We ran r2SCAN meta-GGA on a missing Si atom near the Al$_2$O$_3$/4H-SiC(0001) interface (Al$_2$O$_3$/4H-SiC(0001) (Si face) interface 1, site in the 4H-SiC 3.3 Å from the interface, 4 C neighbours) (remark: one site in one model; one charge is only metastable; the same calculation in HSE06 missed its lab check) and found that its defect level (-3/-4) above E$_V$ of 4H-SiC is 2.90 eV. We ran r2SCAN meta-GGA on Re$_{\mathrm{Y}}$ in trigonal yttrium oxyfluoride (remark: the spin is unsure) and found that its number of unpaired electrons per defect of charge +4 is 0.0, its number of unpaired electrons per defect of charge +3 is 1, its number of unpaired electrons per defect of charge +2 is 2, its number of unpaired electrons per defect of charge -1 is 3, its number of unpaired electrons per defect of charge -2 is 2 and its number of unpaired electrons per defect of charge -3 is 1. We ran harmonic transition-state theory on rev-vdW-DF2 on the reaction Al(C2H5)2(EtCp)* → Al(C2H5)(EtCp)* + C2H5* on Al/Ir-terminated IrAl(110) (remark: this method missed its lab check on barriers; an adsorbate's ring lies on the surface, and has nearly left its metal) and found that its base-10 logarithm of the forward reaction rate constant in s⁻¹ at 200 °C is 8.4, its base-10 logarithm of the forward reaction rate constant in s⁻¹ at 300 °C is 9.3, its base-10 logarithm of the forward reaction rate constant in s⁻¹ at 400 °C is 10.0 and its log10 of the site-normalized backward rate constant in s⁻¹ at unit coverages, 300 °C is 6.3. We ran PBEsol on r²SCAN geometries on Zn diffusing by the vacancy mechanism in zirconium monocarbide in Fm$\bar{3}$m (Zr sublattice, paired with V_Zr, rich limits at the elemental references or the onset of spontaneous vacancy formation, other compounds not considered) (remark: the same calculation in r2SCAN missed its lab check; a lower path may be missing; diffusion in real samples may be far faster) and found that its E$_a$ for diffusion, equilibrium c$_v$, Zr-rich is 8.69 eV and its E$_a$ for diffusion, equilibrium c$_v$, C-rich is 7.72 eV. We ran r2SCAN meta-GGA on Ba on Hf's site next to S on O's site in monoclinic HfO2 in P21/c (charge +2, at a 3-fold site of O, C1 symmetry) and found that its average distance between the defect S atom and 2 neighboring O atoms is 1.643 Å and its total spin moment m$_{spin}$ is 0 μB. We ran optB88-vdW//rev-vdW-DF2 on HfF$_4$/HfN(100) with mixed Hf/N termination (remark: the same calculation in rev-vdW-DF2 missed its lab check) and found that its binding energy to the surface (negative if bound) is -3.47 eV and its formation energy, ΔE$_{form}$, using solid Hf, HF gas and H$_2$ gas as references is -10.19 eV. When the O atom (of those within 4 Å) whose 1s level changes most at interstitial H (charge -1) in amorphous In-Zn oxide (In:Zn = 2:1) is calculated with LAK on r²SCAN geometries (remark: such values missed their lab check; a learned potential made the glass; some sites may ionize in a larger cell; some sites aren't minima in HSE06; some sites include a lasting rearrangement of the glass; most sites probably have a lower form), the ¹⁷O NQCC magnitude abs(C_Q), averaged over the 6 sites where it is bonded to 3 In is 4.11 MHz, the mean magnitude of the ¹⁷O quadrupolar coupling constant C_Q over the 10 sites coordinated by 3 In and 1 Zn is 2.52 MHz, the ¹⁷O NQCC magnitude abs(C_Q), averaged over the 4 sites where it is bonded to 4 In is 2.81 MHz and the mean magnitude of the ¹⁷O quadrupolar coupling constant C_Q over the 3 sites coordinated by 1 In and 2 Zn is 3.95 MHz. We ran r²SCAN+rVV10 on rescaled rev-vdW-DF2 geometries on the Ni_Si defect 5.0 Å beneath the Si/Ti-terminated (210) surface of TiSi (lattice constants b < c < a) (remark: the same calculation in rev-vdW-DF2 missed its lab check on pure metals) and found that its substitution energy E$_{sub}$ (Ni from FM bulk Ni, Si to bulk Si) is 0.94 eV.